{"formula": "AgCo2F6", "sg": "P-1", "xc": "r2SCAN+U", "net magnetic moment [μB/atom]": 0.0}
{"formula": "KH₂Cl₃", "sg": "C2/c", "xc": "r2SCAN+SOC", "valence spin splitting [meV]": 0.00, "valence spin splitting coefficient α [eV Å]": 0.00, "conduction spin splitting [meV]": 0.00, "conduction spin splitting coefficient α [eV Å]": 0.00}
{"formula": "Np₃CmO₈", "sg": "R3̄m", "xc": "r2SCAN shifted to the HSE06 gap", "calculated onset above band gap [eV]": 0.06, "onset of direct absorption at 10 per μm [eV]": 1.72, "direct absorption at 589 nm [per μm]": 30, "efficiency of an ideal solar cell 0.5 μm thick by direct absorption [%]": 27.8}
{"formula": "Ba₂Au₂Bi", "sg": "Immm", "xc": "r2SCAN+rVV10", "mean Bader basin volume (Ba) [Å³]": 27.1, "mean Bader basin volume (Au) [Å³]": 30.4, "mean Bader basin volume (Bi) [Å³]": 39.3}
{"formula": "SrMgAgIn2", "sg": "Imm2", "xc": "r²SCAN", "unscreened plasma energy of free electrons [eV]": 5.36, "least unscreened plasma energy over polarisations [eV]": 5.20, "lowest plasmon [eV]": 10.75, "plasmonic quality −ε1/ε2 at 633 nm": 0.12, "sunlight absorbed by an opaque piece [%]": 38, "daylight through a 10 nm film [%]": 26}
{"formula": "La2ScPt4Ge3", "sg": "P-4m2", "xc": "r²SCAN", "mean Bader basin volume (La) [Å³]": 21.4, "mean Bader basin volume (Sc) [Å³]": 11.1, "mean Bader basin volume (Pt) [Å³]": 24.2, "mean Bader basin volume (Ge) [Å³]": 16.7}
{"formula": "Mg₄Cu₂Ga₅", "sg": "P2/m", "xc": "r²SCAN", "elastic constant (C46) [GPa]": 2.2}
{"formula": "SiH3I", "sg": "P21/c", "xc": "r2SCAN+rVV10", "electron density of states mass [m_e]": 1.5, "effective density of conduction states at 300 K [per cm³]": 4.5e+19, "distance to the next conduction band [eV]": 0.00, "hole mass [m_e]": 5.5, "hole density of states mass [m_e]": 13, "effective density of valence states at 300 K [per cm³]": 1.2e+21}
{"formula": "CaMnSe₂", "sg": "R3̄m", "xc": "r²SCAN", "energy above hull [meV/atom]": 59, "cohesive energy [eV/atom]": 4.17, "density [g/cm³]": 4.56}
{"formula": "LaIr₅P₂", "sg": "Immm", "xc": "r²SCAN", "absorption of a small sphere in water (400 to 700 nm) [μm²/μm³]": 11, "absorption of a small sphere in water (700 to 1350 nm) [μm²/μm³]": 4.3}
{"formula": "Sc₄RhCu₂Al", "sg": "R3̄m", "xc": "r²SCAN", "plasma frequency [eV]": 3.59, "rms Fermi velocity [×10⁵ m/s]": 3.86, "resistivity times mean free path [×10⁻¹⁶ Ω m²]": 15.6, "lowest plasma frequency [eV]": 3.00, "highest plasma frequency [eV]": 3.86, "resistivity times mean free path along best axis [×10⁻¹⁶ Ω m²]": 13.7}
{"formula": "Mg₃Rh₄Si", "sg": "R3̄m", "xc": "r²SCAN", "bulk modulus [GPa]": 158}
{"formula": "Nb₃Mn₈Ga", "sg": "P3m1", "xc": "r²SCAN", "elastic constant (C11) [GPa]": 193, "elastic constant (C12) [GPa]": 14.4, "elastic constant (C13) [GPa]": 37.6, "elastic constant (C33) [GPa]": 238, "elastic constant (C44) [GPa]": 71.6, "elastic constant (C14) [GPa]": 3.5}
{"formula": "CaNpRh₅P₂", "sg": "P4/mmm", "xc": "r²SCAN", "formation energy [eV/atom]": -1.0}
{"formula": "CaMg₂F₆", "sg": "C2/m", "xc": "r2SCAN+SOC", "valence spin splitting [meV]": 0.00, "valence spin splitting coefficient α [eV Å]": 0.00, "conduction spin splitting [meV]": 0.00, "conduction spin splitting coefficient α [eV Å]": 0.00}
{"formula": "Sc₃MgZn", "sg": "Cmcm", "xc": "r²SCAN", "plasma frequency [eV]": 2.21, "rms Fermi velocity [×10⁵ m/s]": 2.17, "resistivity times mean free path [×10⁻¹⁶ Ω m²]": 26.0, "lowest plasma frequency [eV]": 1.78, "highest plasma frequency [eV]": 2.43, "resistivity times mean free path along best axis [×10⁻¹⁶ Ω m²]": 21.3}